{"compound": "half-Heusler ThNiSn", "method": "r2SCAN", "heat of formation [eV per atom]": -0.7}